Computed values

When a (110)-oriented surface of periclase (MgO) (6.0 Å thick layer) is calculated with LDA, the conduction band minimum below the vacuum level is 3.14 eV. In experiments on MgO (Fm-3m), the electron affinity is 1 eV.

When orthorhombic Hf2SnGeO8 (Immm) is calculated with r2SCAN, the orientationally averaged effective hole mass (harmonic average) is 1.694 m_0, the polycrystalline shear modulus in the Voigt-Reuss-Hill approximation is 108.5 GPa, the Young's modulus E in the Hill approximation is 280.3 GPa, the highest phonon frequency at q = 0 for the cell used in the calculation is 802.4 cm-1, the HfGeO4–HfSnO4 mixing energy (Cmmm endmembers as reference) is 4.712 meV/atom and the VRH Poisson's ratio is 0.291.

We ran HSE06 on rhombohedral Al2PSb (11-20) (R3m) (4.1 Å thick layer) and found that its calculated band gap Eg is 2.55 eV.

When platinum incorporated on the cobalt sublattice in orthorhombic CoCuSi2 (Pmc2_1) (with 25% platinum) is calculated with PBEsol, the lattice constant a is 3.424 Å, the cell length b is 5.671 Å, the c is 5.214 Å, the mean dopant-site bond length (CN = 6) is 2.443 Å and the change in cell volume per atom is 4.102 %.

When antimony incorporated on the sulfur sublattice in a sheet of Nb2CS2 (with 12.5% antimony) is calculated with LDA (remark: doubtful), the electron work function is 5.88 eV.

When yttrium incorporated on the tantalum sublattice in hexagonal TaMoS4 (P-6m2) (1 out of 4) is calculated with PBE (remark: doubtful: it includes the strain energy of another functional's geometry), the substitutional energy is 0.49 eV.

When In substituting for Zn in MgZnTe2 (P3m1) (under -0.8% of biaxial strain in the (0001) plane, 11.1% In) is calculated with PBEsol, the lattice constant a is 4.365 Å, the c is 7.414 Å, the mean dopant-site bond length (CN = 4) is 2.896 Å and the change in cell volume per atom is 0.984 %.

We ran LDA on boron incorporated on the phosphorus sublattice in a sheet of Ti2Te2P (with 25% boron) and found that its density of states within about 0.4 eV of the Fermi energy is 0.548 states/eV per atom.

When a neutral interstitial copper atom in rhombohedral In5Al2P7 (R3m) (42-atom supercell, referenced to the pure elements) is calculated with PBE (remark: doubtful: it includes the strain energy of another functional's geometry), the formation enthalpy is 1.88 eV.

When an ultrathin sheet of HfSnN2Cl2 is calculated with PBEsol, the mean nearest-neighbor separation is 2.292 Å, the z_max − z_min of the atomic positions is 6.405 Å, the lattice constant a is 3.474 Å, the cell length b is 6.326 Å and the mean bond length at the Hf site for 4-fold coordination is 2.156 Å.

We ran PBEsol on the (100) surface of CoFe (Cmmm) (5.6 Å film) and found that its density of states within about 0.2 eV of the Fermi energy is 1.156 states/eV per atom, its spin polarization near EF is -60.50 % and its maximum local spin moment is 2.894 μB.

We ran PBE+D3(BJ) on monoclinic TiSnS2Se2 (Pm) and found that its E_form is -0.78 eV/atom.

We ran PBE+D3 on chalcopyrite ZnGeP2 (110) (I-42d) (5.8 Å thick layer) (remark: doubtful: it includes the strain energy of another functional's geometry) and found that its specific surface energy is 1.04 J/m2.

We ran r2SCAN on monoclinic ZnCd3TeSe2S (Cm) and found that its crystal density is 5.374 g/cm3, its mean nearest-neighbor separation is 2.513 Å, its lattice constant a is 8.572 Å, its cell length b is 8.554 Å, its c is 6.070 Å and its β (conventional cell) is 90.63 deg.

When monoclinic WGeSn (100) (C2/m) (8.6 Å thick layer) is calculated with r2SCAN, the electron work function is 4.53 eV.

We ran PET-OMat-S+D3(BJ) (machine-learned potential) on trigonal In4TeSeS2 (P3m1) and found that its E_form is -0.47 eV/atom.